| formula | space group | theory | result |
|---|---|---|---|
| HfLu4N4 | I4/m, No. 87 | PET-OMat-S (machine-learned potential) | GH 108.1 GPa; polycrystalline Young's modulus (Hill) 260.0 GPa; c11 291.7 GPa; c12 61.76 GPa; c13 84.34 GPa; c33 267.5 GPa |
| AlAuTi | Cmcm, No. 63 | DFT (r2SCAN) | GH 61.36 GPa; polycrystalline Young's modulus (Hill) 161.2 GPa; Poisson's ratio (Voigt–Reuss–Hill average) 0.313; longitudinal sound velocity vl (polycrystalline) 4.932 km s⁻¹; transverse elastic wave velocity in the polycrystal 2.572 km s⁻¹; Debye temperature ΘD from the average sound velocity 338.4 K |
| Cu2Pd5NiMn4 | I4/mmm, No. 139 | MACE-MPA-0 (machine-learned potential) | GH 35.04 GPa; polycrystalline Young's modulus (Hill) 97.32 GPa; maximum zone-centre vibrational frequency of the computational cell 222.9 1/cm; Poisson's ratio (Voigt–Reuss–Hill average) 0.389; longitudinal sound velocity vl (polycrystalline) 4.614 km s⁻¹; transverse elastic wave velocity in the polycrystal 1.970 km s⁻¹ |
| W3Li4Na2O12 | P-1, No. 2 | MACE-MPA-0 (machine-learned potential) | GH 11.74 GPa; polycrystalline Young's modulus (Hill) 31.78 GPa; maximum zone-centre vibrational frequency of the computational cell 887.2 1/cm; Li2WO4–Na2WO4 mixing energy (R-3 endmembers as reference) 12.88 meV/atom; Poisson's ratio (Voigt–Reuss–Hill average) 0.354; longitudinal sound velocity vl (polycrystalline) 3.591 km s⁻¹ |
| Ga2Au3Y | C2/m, No. 12 | MACE-MPA-0 (machine-learned potential) | GH 24.83 GPa; polycrystalline Young's modulus (Hill) 68.13 GPa; Poisson's ratio (Voigt–Reuss–Hill average) 0.372; longitudinal sound velocity vl (polycrystalline) 3.236 km s⁻¹; transverse elastic wave velocity in the polycrystal 1.462 km s⁻¹; Debye temperature ΘD from the average sound velocity 182.3 K |
| Sr2NaO6I | Fm-3m, No. 225 | DFT (PBEsol) | GH 51.46 GPa; polycrystalline Young's modulus (Hill) 129.9 GPa; c11 190.2 GPa; c12 41.73 GPa; c44 40.11 GPa; Poisson's ratio (Voigt–Reuss–Hill average) 0.263 |
| CoRu3Cu2Al6 | I4mm | PET-OMat-S (machine-learned potential) | GH 90.04 GPa; polycrystalline Young's modulus (Hill) 227.8 GPa; maximum zone-centre vibrational frequency of the computational cell 388.9 1/cm; Ru2CuAl3–Co2CuAl3 mixing energy (P4/mmm endmembers as reference) 5.525 meV/atom; Poisson's ratio (Voigt–Reuss–Hill average) 0.265; longitudinal sound velocity vl (polycrystalline) 6.416 km s⁻¹ |
| Hf4Pt4Zn3Cd | P-1 | PET-OMat-S (machine-learned potential) | GH 55.48 GPa; polycrystalline Young's modulus (Hill) 148.4 GPa; maximum zone-centre vibrational frequency of the computational cell 212.7 1/cm; HfPtZn–HfPtCd mixing energy (Cmcm endmembers as reference) 10.53 meV/atom; Poisson's ratio (Voigt–Reuss–Hill average) 0.337; longitudinal sound velocity vl (polycrystalline) 4.013 km s⁻¹ |
| Ga4Pt3Sr | P4/mmm, No. 123 | PET-OMat-S (machine-learned potential) | GH 21.19 GPa; polycrystalline Young's modulus (Hill) 59.04 GPa; c11 120.8 GPa; c12 69.44 GPa; c13 82.77 GPa; c33 117.6 GPa |
| Bi4TeSe5 | Cm | rVV10 | GH 16.71 GPa; polycrystalline Young's modulus (Hill) 43.21 GPa; maximum zone-centre vibrational frequency of the computational cell 164.0 1/cm; Bi2Te3–Bi2Se3 mixing energy (R3m endmembers as reference) -0.168 meV/atom; Poisson's ratio (Voigt–Reuss–Hill average) 0.293 |
| ZrTa7C4 | P3m1 | PET-MAD-S 1.6 (machine-learned potential) | GH 118.2 GPa; polycrystalline Young's modulus (Hill) 303.2 GPa; maximum zone-centre vibrational frequency of the computational cell 686.6 1/cm; Zr2C–Ta2C mixing energy (P-3m1 endmembers as reference) 16.57 meV/atom; Poisson's ratio (Voigt–Reuss–Hill average) 0.283; longitudinal sound velocity vl (polycrystalline) 5.325 km s⁻¹ |
| InMgPt4La4 | P4/m, No. 83 | PET-OMAD-S (machine-learned potential) | GH 16.43 GPa; polycrystalline Young's modulus (Hill) 46.07 GPa; maximum zone-centre vibrational frequency of the computational cell 178.8 1/cm; La2Pt2In–La2Pt2Mg mixing energy (P4/mbm endmembers as reference) -14.44 meV/atom; Poisson's ratio (Voigt–Reuss–Hill average) 0.402; longitudinal sound velocity vl (polycrystalline) 3.144 km s⁻¹ |